With harmonic transition-state theory on RPBE//rev-vdW-DF2, we obtain for the reaction RuO(MeCp)* → RuO* + (MeCp)* on Ru(0001) (remark: DFT didn't follow the whole path) a 200 °C forward rate constant, log10(k/s⁻¹) of -7.4, a 300 °C forward rate constant, log10(k/s⁻¹) of -3.9, a 400 °C forward rate constant, log10(k/s⁻¹) of -1.5 and a log10 k_b (s⁻¹ per site, unit coverages) at 300 °C of -2.6. With ωB97X-D3(BJ), we obtain for gaseous PhCF3⁺ (doublet, cation of: trifluoromethylbenzene) a ZPE of 2.834 eV. With r²SCAN-D4//ωB97X-D3(BJ), we obtain for the gas-phase dissociative ionization e⁻ + BCl2 → BCl + Cl⁺ + 2 e⁻ (remark: not checked against measurements) a thermochemical threshold at 0 K of 16.93 eV. Calculations on Rh (rhodium metal) (Fm-3m) (fully relaxed (111)[-1-12] shear deformation) with DFT-PBEsol (remark: not checked against measurements) yield a γ_eng at τ_peak of 21 %. With HSE06 ΔSCF on r²SCAN geometries, we obtain for the Al_Si–C_O pair in alpha-quartz silicon dioxide (P3221) (charge +1, atom: Al with 3 O at 1.67 to 1.93 Å and 1 C at 2.00 Å, part of the defect) (remark: such values missed their lab check, which had only other elements) an Al 2p core-level binding energy shift relative to substitutional Al on the Si site in charge state -1 of 2.81 eV. With ωB97M-V//ωB97X-D3(BJ), we obtain for the gas-phase dissociation ZnEt2(NCMe)⁺ → ZnEt2 + MeCN⁺ (NCMe: acetonitrile) (remark: not checked against measurements) a dissociation energy at 0 K of 5.04 eV. Calculations on Cu substituting for one Si atom 2.1 Å beneath the Ru/Si-terminated (110) surface of CsCl-type RuSi with rev-vdW-DF2 (remark: this method missed its lab check on pure metals) yield a substitution energy of Cu for Si relative to bulk Cu and bulk Si of 1.61 eV and an E_seg (vs. equivalent site 4.2 Å deep, negative when this site is preferred) of 0.21 eV. Calculations on the point defect Se_O in InGaZnO4 (IGZO) (P2/m) (ordered-cation model, O site with local environment Ga×1, In×3, mean 2.15 Å, N↑ − N↓ equivalent to 0 μB at q = +4 and 1 μB at q = +3) with DD-r²SCAN + one-dimensional multiphonon theory with HSE06 coupling (remark: it has rearranged away from the named sites; one charge is never the lowest (negative U); an unsure charge correction; from an extrapolated curve; other routes probably dominate; such values missed their lab check badly, and real capture can be far faster) yield a direct non-radiative multiphonon capture cross-section for electrons at 300 K, defect initially in charge state +4 of 1.3e-15 cm². With r²SCAN-D4/SMD//B3LYP-D4, we obtain for the aqueous cleavage of the Si-H bond of Si(SiH3)(PH2)(OH)-H (a cluster model of silicon with phosphorus) by OH⁻ (3 further explicit waters, etchant at 1 mol/L, associative path) (remark: this method missed its lab check) a free energy of the product complex with respect to the isolated reactants at 25 °C of -96.0 kJ mol⁻¹. With r²SCAN with spin–orbit coupling, we obtain for Ba5Pb3 (I4/mcm) (r2SCAN structure) (remark: the structure isn't fully relaxed) a ⟨v_F⟩ of 2.68 ×10⁵ m/s. With rev-vdW-DF2, we obtain for an ordered monolayer of the phosphonic acid C12H27O3P (R-PO(OH)2 → RPO3* + H2, R = dodecyl) on bare Co(0001) (3.17 molecules per nm², 1 per cell) (remark: this kind of calculation missed its lab check; such changes were mostly too negative) a work function shift relative to the uncoated surface of -1.06 eV. Calculations on a Hf atom (bonded to 7 O at 1.91 to 2.29 Å; 1.7 Å into the amorphous HfO2 from the interface) in a stack of HfO2/Ge(001) with HSE06 ΔSCF (remark: atoms' shifts narrowly missed their lab check; one small model of the interface; the frozen core made Hf's shifts 21% too large in test molecules) yield a ΔBE(Hf 4f) vs. the amorphous HfO2 interior mean of -0.47 eV. Calculations on H_i in a-Ga-Zn-O (Ga:Zn = 5:1) (174-atom cell, configuration 1) with r²SCAN + transition-state theory (remark: a learned potential made the glass; not checked against measurements) yield a H/D isotope effect on diffusivity (D_H/D_D) at 100 °C of 1.1, a H/D isotope effect on diffusivity (D_H/D_D) at 200 °C of 1.1, a H/D isotope effect on diffusivity (D_H/D_D) at 300 °C of 1.2 and a H/D isotope effect on diffusivity (D_H/D_D) at 400 °C of 1.2. With B2GP-PLYP-D3(BJ)//ωB97X-D3(BJ), we obtain for the gas-phase dissociative electron attachment e⁻ + MoCp(NH2) → Mo(NH2) + Cp⁻ (remark: not checked against measurements; a structure keeps a stray imaginary mode) a thermochemical threshold at 0 K of 2.30 eV. Calculations on the reaction cyclo[CH2CH2CHCHCH]* → CpH* + H* on Si-terminated PtSi(011) (axes b < a < c) with rev-vdW-DF2 yield a transition-state C–H bond length for the bond being broken of 1.72 Å, a TS imaginary mode frequency with a frozen slab (absolute value) of 565 1/cm, a net charge on the adsorbate at the saddle point (Bader partitioning) of -0.81 e and a zero-point energy correction to the forward activation energy of -0.17 eV. Calculations on an In atom (bonded to 6 O; 3.96 Å from the defect) at an O vacancy holding one H (charge +1; as H on metal; the missing O was bonded to 1 In and 2 Ga; nearest metals Ga at 1.7 Å, Ga at 1.9 Å, In at 2.2 Å, Ga at 3.4 Å and In at 3.4 Å) in amorphous In-Ga-Zn oxide (In:Ga:Zn = 1:4:1) with DFT-r2SCAN (remark: not checked against measurements; a learned potential made the glass; without the cell's charged background, about 0.2 eV higher per unit of positive charge; with the core hole its sign may differ) yield an In 1s BE shift (initial state only) vs. mean In BE of the defect-free film of -0.35 eV and an initial-state In 1s core-level binding energy shift relative to the same atom in the defect-free structure of 0.08 eV. Calculations on slip by 1/3[-1-123] on the (11-22) plane in Zn (zinc) (P63/mmc) with RPBE on r²SCAN geometries (remark: not checked against measurements) yield an unstable stacking-fault energy, relaxed only along the normal of 454 mJ/m². Calculations on the ligand transfer F* + HCl → Cl* + HF, which hands Cl to a top Al atom (originally bonded to 4 F and 2 O) on AlOF (amorphous) (in-plane supercell area: 1.39 nm2) with rev-vdW-DF2//r²SCAN+rVV10 (remark: not checked against measurements; one site of one small amorphous model; the starting site has a lower form) yield an initial-state adsorption energy E_ads (negative values indicate binding) of -0.50 eV, an energy of reaction between the separated reactants and the separated products of 0.32 eV, a ΔE from separated reactants to adsorbed products, prior to desorption of -0.07 eV and a product desorption energy of 0.39 eV. With HSE06 ΔSCF on r²SCAN geometries, we obtain for non-crystalline In-Ga oxide of metal composition In:Ga = 3:1 (non-defective cell, melt-quench realization 3) (remark: such values missed their lab check; a learned potential made the glass) a shift of the mean ΔBE (O 1s − In 3d) from its value in crystalline In2O3 of -0.09 eV and a change in the site-averaged binding-energy spacing ΔE_B(O 1s − Ga 2p) on going from crystalline β-Ga2O3 to the sample of -0.36 eV. Calculations on the reaction Mo((CH3)3CN)2(N(CH3)2)2* → Mo((CH3)3CN)2(CH3NCH2)(N(CH3)2)* + H* on Mo(110) precovered with 24.0 B per nm² (periodic surface cell of 1.75 square nanometres) with rev-vdW-DF2 (remark: this method missed its lab check on clean surfaces' barriers; the barrier may be too high, as the path starts above the reactants' lowest state; the search may have missed a lower arrangement of the layer; it binds differently on the clean surface; the clean surface's cell may differ in width) yield a ΔE_TS relative to the clean surface (gas-phase reference for both) of 2.00 eV. With scalar-relativistic ωB97M-V, we obtain for an isolated system of one neutral potassium atom and one neutral technetium atom (head-on impact, CM-frame energies, lowest electronic state obtained) (remark: not checked against measurements) a turning-point distance for a collision energy of 1 eV of 2.159 Å, a turning-point distance for a collision energy of 3 eV of 1.866 Å, a turning-point distance for a collision energy of 10 eV of 1.587 Å, a turning-point distance for a collision energy of 30 eV of 1.332 Å, a turning-point distance for a collision energy of 100 eV of 1.039 Å and a turning-point distance for a collision energy of 300 eV of 0.806 Å. Calculations on the reaction H2* + I* → HI* + H* on Al-terminated γ-TiAl(110) with r²SCAN+rVV10//rev-vdW-DF2 (remark: not checked against measurements; the slab's lower magnetic state isn't used) yield a reaction energy for separately adsorbed reactants and products of 0.64 eV. Calculations on a vacuum-separated HfO2 (100) slab containing 6 cation planes and constructed from the non-centrosymmetric orthorhombic structure (space group Pca2_1) (polar axis [001], NH occupying surface O sites at a coverage of 1 per 25 Å² on each face) with one-shot HSE06 on r²SCAN+rVV10 orbitals and geometries (remark: this method missed its lab check; sensitive to the arrangement of H; the k-mesh can miss a band edge) yield an ionisation energy from the bulk band edge (mean of both faces) of 7.68 eV. With r²SCAN+rVV10, we obtain for a single Rh adatom on bare TiC(100) (remark: this method missed its lab check on barriers) a hopping diffusion barrier E_hop along the lowest-barrier direction of 0.293 eV.